formula; system; functional; remark; result
CuAlO2(10-10) (P63/mmc)/Al2O3(100) (C2/m) interface; -; r2SCAN+rVV10; -; "work of interfacial separation 0.86 J/m^2; minimum interfacial distance 1.86 Å; dipole potential step across the interface 0.09 eV"
Mo(110) on top of tungsten carbide-type TaN(10−10); -; r2SCAN+rVV10; -; "work of separation (WoS) 3.62 J/m^2; W_adh (upper limit 2 × metal surface energy) 3.62 J/m^2; Young–Dupré contact angle 86 degrees; interfacial separation 1.84 Å"
W(110) (Im-3m)/ZrH2(101) (I4/mmm) interface; -; r2SCAN+rVV10; -; "work of interfacial separation 3.58 J/m^2; minimum interfacial distance 1.93 Å; contact potential difference Φ(W) − Φ(ZrH2) 1.33 eV"
junction between AlxGa1−xP (x = 0.6875) and AlxGa1−xP (x = 0.5625) on Al0.6875Ga0.3125P(110); -; HSE06 + SOC; -; "conduction band offset of Al0.5625Ga0.4375P with respect to Al0.6875Ga0.3125P 0.073 eV; valence band offset of Al0.6875Ga0.3125P with respect to Al0.5625Ga0.4375P -0.078 eV; calculated bandgap of Al0.6875Ga0.3125P 2.236 eV; calculated bandgap of Al0.5625Ga0.4375P 2.232 eV"
1L-MoTeS/1L-SbI3; -; r2SCAN+rVV10 with HSE06 band edges; -; conduction band offset of MoTeS with respect to SbI3 -0.689 eV
V3Sb on AlGaN2(10-10); -; r2SCAN with HSE06 band edges; this method failed its lab check; "Schottky barrier Φn 1.21 eV; Schottky barrier Φp 2.98 eV"
MoB(001) (I41/amd) deposited on Sr3SiO(010) (Pnma); -; r2SCAN+rVV10 with HSE06 band edges; this method failed a lab check: a barrier's change between two metals on one substrate; "Schottky barrier Φn 0.95 eV; Schottky barrier Φp -0.27 eV"
Al2O3(01-12) (R-3c)/BeS(110) (F-43m) interface; -; r2SCAN+rVV10; -; "work of interfacial separation 1.29 J/m^2; minimum interfacial distance 1.65 Å; dipole potential step across the interface -1.83 eV"
Tl(0001) on Hf-ended SrHfO3(010) (orthorhombic perovskite structure); -; r2SCAN+rVV10; this method failed a lab check: a work of adhesion's change between two substrates; "work of separation (WoS) 0.64 J/m^2; W_adh (upper limit 2 × metal surface energy) 0.64 J/m^2; Young–Dupré contact angle 69 degrees"
Bi4Se3(0001) (R-3m)/Ca2SnO4(010) (Pbam) interface; -; r2SCAN+rVV10; this method failed a lab check: work of separation; work of interfacial separation 0.50 J/m^2
film of crystalline Rh3Cr on amorphous HfO2, with 7 interfacial O atoms per nm²; -; DFT (r2SCAN); "a learned potential made the glass; this method failed its lab check"; effective work function (EWF) 5.386 eV
Ge-for-Si substitution at the abrupt interface of SiO2 with (111)-oriented Si; sheet concentration of 1.95×10¹⁴ atoms/cm²; hybrid DFT (HSE06); "energies inside the oxide are probably several eV too high; an idealized interface; this method failed its lab check"; "energy of the substitutional solute deep inside the Si region, relative to the primary interface site 0.08 eV; site energy when replacing a host atom in the second silicon atomic layer, with the main interface site taken as zero 0.00 eV; energy at the Si site in bulk SiO2 relative to the main interface site 3.86 eV"
Pm-3m FeCo(110) on P4/mmm NbIr(100); -; r2SCAN+rVV10; -; "work of interfacial separation 5.10 J/m^2; minimum interfacial distance 2.48 Å; contact potential difference Φ(FeCo) − Φ(NbIr) 0.49 eV"
SrBi2O4(100) (C2/m)/ScAlN2(110) (Pmc21) [wurtzite (10-10)] interface; -; r2SCAN+rVV10; -; "work of interfacial separation 1.03 J/m^2; minimum interfacial distance 1.87 Å; dipole potential step across the interface -0.75 eV"
1L-GaGeTe/1L-WSi2N4; -; HSE06 with r2SCAN's spin-orbit shift; -; "calculated bandgap of WSi2N4 2.730 eV; calculated bandgap of GaGeTe 1.585 eV"
junction between β-(InxGa1−x)2O3 (x = 0.25) and β-Al0.25In0.25Ga1.5O3 on β-In0.5Ga1.5O3(001); -; a dielectric-dependent hybrid + SOC; this method failed a lab check: barrier for holes; valence band offset of β-In0.5Ga1.5O3 with respect to β-Al0.25In0.25Ga1.5O3 0.008 eV
BeTe(110) (F-43m)/InP(110) (F-43m) stack; -; r2SCAN+rVV10 with HSE06 band edges; -; valence band offset of BeTe with respect to InP 0.03 eV
4H-SiC with an amorphous Al0.8Er0.2O1.5 overlayer; -; r2SCAN with hybrid band edges; "a learned potential made the glass; this method failed a lab check: barrier for electrons; 4f levels left out"; conduction-band offset ΔEc (Al0.8Er0.2O1.5 minus 4H-SiC) 1.051 eV
TbTe(100) (Fm-3m)/PbTiO3(210) (P4mm) interface; -; r2SCAN+rVV10; -; "minimum interfacial distance 2.24 Å; dipole potential step across the interface 0.21 eV"
PtGe(011) (Pnma)/Ag(100) (Fm-3m) interface; -; r2SCAN+rVV10; -; "work of interfacial separation 1.83 J/m^2; minimum interfacial distance 2.47 Å; contact potential difference Φ(PtGe) − Φ(Ag) 0.52 eV"
SiGe(110) contacted by TiCu2Al; -; DFT (r2SCAN); -; specific interfacial energy 1.02 J/m^2
YCu2 on c-BN(110); -; r2SCAN with HSE06 band edges; this method failed its lab check; "Schottky barrier Φn 2.53 eV; Schottky barrier Φp 3.25 eV"
Ga2O3(100) (C2/m)/InGaAs2(001) (P-4m2) [zincblende (100)] stack; -; r2SCAN+rVV10 with HSE06 band edges; -; "valence band offset of Ga2O3 with respect to InGaAs2 -3.60 eV; conduction band offset of Ga2O3 with respect to InGaAs2 0.01 eV"
P-3m1 Ta2C(01-11) on Fm-3m CaSe(100); -; r2SCAN+rVV10; -; "minimum interfacial distance 2.76 Å; dipole potential step across the interface 1.97 eV"